DFT-r2SCAN gives Li₂RaSe₄Sn [I-42m] a hole conductivity effective mass (directional harmonic mean) of 0.841 m₀. TM predicts that a sheet of BiRhBr6 [C2] (2 layers) (remark: doubtful) has a hole conductivity effective mass (directional harmonic mean) of 4.132 m₀.